DFT results

orthorhombic Mg5 Zn2 [#72], H interstitial by r2SCAN -> change of the cell's net moment with one H atom added 0.00 μB
orthorhombic As1 Pt8 Sr2 [#38], H interstitial by r2SCAN -> change of the cell's net moment with one H atom added 0.00 μB
Mg2Pd [Fd-3m], interstitial H by r2SCAN -> change of the cell's net moment with one H atom added 0.00 μB
orthorhombic Al6 Fe1 [#63], H interstitial by r2SCAN -> change of the cell's net moment with one H atom added 0.00 μB
orthorhombic In5 Pt2 Sr1 [#71], H interstitial by r2SCAN -> change of the cell's net moment with one H atom added 0.00 μB
monoclinic Ni7 Ti3 [#12], H interstitial by OFR2 -> change of the cell's net moment with one H atom added 0.00 μB
α-Ca, H interstitial by revTPSS -> change of the cell's net moment with one H atom added 0.00 μB
CsCl-type MgPd [#221], H interstitial by r2SCAN -> change of the cell's net moment with one H atom added 0.00 μB
WC-type VN [#187], H interstitial by r2SCAN -> change of the cell's net moment with one H atom added 0.00 μB
Mg2Si [Pnma], interstitial H by r2SCAN -> change of the cell's net moment with one H atom added 0.00 μB
Tb4Pb2C [I4/mmm], interstitial H by r2SCAN (remark: 4f moments left out) -> change of the cell's net moment with one H atom added 0.00 μB
HfTi2N4 [Cmcm], interstitial H by r2SCAN -> change of the cell's net moment with one H atom added 0.00 μB
CaNbB4 [P6/mmm], interstitial H by r2SCAN -> change of the cell's net moment with one H atom added 0.00 μB
monoclinic Nb6C5, H interstitial by r2SCAN -> change of the cell's net moment with one H atom added 0.00 μB
AlB2-type ZrB2, H interstitial by r2SCAN -> change of the cell's net moment with one H atom added 0.00 μB
Nd2MgTiO6 [P21/c], interstitial H by r2SCAN (remark: 4f moments left out) -> change of the cell's net moment with one H atom added 1 μB
cubic P6 Pb2 Pd21 [#225], H interstitial by OFR2 -> change of the cell's net moment with one H atom added 0.00 μB
tetragonal Ge2 La1 Mg4 [#136], H interstitial by r2SCAN -> change of the cell's net moment with one H atom added 0.00 μB
trigonal C2 N1 Zr3 [#164], H interstitial by r2SCAN -> change of the cell's net moment with one H atom added 0.00 μB